Simulation summary

* non-crystalline InGaZnO₄ formed by cooling at 270 kelvin per picosecond, Ga atom (bonded to 4 O; 3.26 Å from the defect) at an O vacancy holding one H (charge -1; as H on metal; the missing O was bonded to 1 In, 1 Ga and 1 Zn; nearest metals Zn at 1.5 Å, Ga at 2.0 Å, In at 2.8 Å, In at 3.2 Å and Ga at 3.3 Å): HSE06 on r²SCAN geometries (remark: such values missed their lab check; a learned potential made the glass; it may ionize in a larger cell; metals trap two of the electrons, and in HSE06 such forms are almost never as stable as charge +1; the sign means little, as η is near 1) ⁷¹Ga quadrupolar coupling constant C_Q 9.8 MHz
* rhodium metal (Rh) [No. 225], intrinsic-type stacking fault on the (111) plane, 3% tensile strain normal to the plane, including the work done against the constant normal stress: RPBE on r²SCAN geometries (remark: not checked against measurements) fault energy per unit area 175 mJ/m²
* an isolated pair of neutral Ge and Hf atoms, lowest electronic state found, the interaction energy over the bare nuclei's repulsion: scalar-relativistic r²SCAN (remark: not checked against measurements) screening function χ at an internuclear separation of 0.35 Å 0.0847, screening function χ at an internuclear separation of 0.4 Å 0.0654, screening function χ at an internuclear separation of 0.45 Å 0.0515, screening function χ at an internuclear separation of 0.5 Å 0.0411, screening function χ at an internuclear separation of 0.6 Å 0.0263, screening function χ at an internuclear separation of 0.7 Å 0.0168
* surface dissociation step AlH(CH₃)F* + * → AlH(CH₃)* + F* on Al/Ir-terminated IrAl(110): rev-vdW-DF2 (remark: this method missed its lab check; the saddle has no imaginary mode on a rigid slab) apparent activation energy relative to the gas-phase reactant -2.08 eV
* polar orthorhombic HfO₂ doped with 75% Zr (cation-site basis), dopant-ordered by filling adjacent cation planes perpendicular to the Pca2_1 c axis in turn, σ = 0, Zr₂₄Hf₈O₆₄ simulation cell, monodomain, direction 1 = longest axis, direction 3 = +P defined from the fluorite structure: DFT (r2SCAN) (remark: not checked against measurements) second-order elastic constant C11 365 GPa, second-order elastic constant C22 396 GPa, second-order elastic constant C33 388 GPa, second-order elastic constant C23 128 GPa, second-order elastic constant C13 105 GPa, second-order elastic constant C12 140 GPa
* cubic Y2O3 [Ia-3], Mn on Y's site, on the 8a site with 6 O neighbours at a mean 2.28 Å, in the growth that favours it most, with chemical potentials relative to the elements of -0.56 eV for Mn and -4.59 eV for Y: r²SCAN with HSE06 band edges (remark: not checked against measurements) formation energy (charge +1, Fermi level at VBM) -1.12 eV, formation energy (charge 0, Fermi level at VBM) 1.35 eV, formation energy (charge -1, Fermi level at VBM) 4.41 eV, formation energy (charge -2, Fermi level at VBM) 10.09 eV, formation energy ΔEf with the Fermi level at the center of the bandgap 1.35 eV
* silicon (Si), migration of the hydrogen interstitial, path: the lowest for long-range travel, charge +1: DFT (r2SCAN) (remark: this method missed its lab check) ΔP_min, lowest principal value of the transition-state elastic dipole tensor less the orientational average of the ground-state one (P > 0 for expansion) -4.0 eV, intermediate principal component of the activation elastic dipole, saddle point minus orientation-averaged ground state (positive if it expands the crystal) -3.6 eV, highest principal value of the activation elastic dipole tensor (saddle point minus orientation-averaged ground state, positive for expansion) -1.8 eV
* amorphous In-Ga-Zn oxide (In:Ga:Zn = 10:1:1), O atom (bonded to 3 In; 3.70 Å from the defect) at an O vacancy holding two H (charge +2; as one H on metal and a hydroxyl; the missing O was bonded to 2 In, 1 Ga and 1 Zn; nearest metals In at 2.1 Å, Zn at 2.2 Å, In at 2.2 Å, Ga at 2.4 Å and Ga at 3.7 Å): DFT (r2SCAN) (remark: such values missed their lab check; a learned potential made the glass) C_Q(¹⁷O) 5.91 MHz, electric field gradient asymmetry parameter 0.20
* gaseous SbHBr2⁺, doublet, rearranged, cation of: dibromohydridoantimony: ωB97X-D3(BJ) vibrational wavenumber in the harmonic approximation (mode 1 out of 6, lowest first) 64 cm-1, vibrational wavenumber in the harmonic approximation (mode 2 out of 6, lowest first) 89 cm-1, vibrational wavenumber in the harmonic approximation (mode 3 out of 6, lowest first) 166 cm-1, vibrational wavenumber in the harmonic approximation (mode 4 out of 6, lowest first) 309 cm-1, vibrational wavenumber in the harmonic approximation (mode 5 out of 6, lowest first) 489 cm-1, vibrational wavenumber in the harmonic approximation (mode 6 out of 6, lowest first) 2618 cm-1
* Cu (111), bare, tetraisopropoxohafnium adsorbed, in-plane cell area 1.48 nm², pressure of the gas 10 Pa: transition-state theory on rev-vdW-DF2//r²SCAN+rVV10 (remark: this method missed its lab check on desorption) log₁₀ of the equilibrium fractional surface coverage of the undissociated molecule at 250 °C, reactions excluded -2.6
* Q³ α-cristobalite SiO₂(101) surface (4.9 SiOH nm⁻²), band of the Si-O stretch of OH bonded to Hf and Si (mixed with the motion of the slab's own bonds; one mode per cell) at the reacting site after the step O-H* + HfBr4 → O-HfBr3* + HBr, computational cell 1.6 nm² in area: DFT (PBEsol) (remark: not checked against measurements; the product may have lower forms; less sure, as it couples to atoms that were held; rough, from few k-points) IIR per cell (in-plane, x + y) 440 km/mol
* amorphous In-Zn oxide (In:Zn = 5:1), O atom (bonded to 4 In; 2.82 Å from the defect) at interstitial H (charge +1; as a hydroxyl; nearest metals In at 2.5 Å, In at 2.6 Å, In at 2.7 Å, In at 2.9 Å and In at 3.0 Å): LAK on r²SCAN geometries (remark: such values missed their lab check; a learned potential made the glass) C_Q(¹⁷O) 3.30 MHz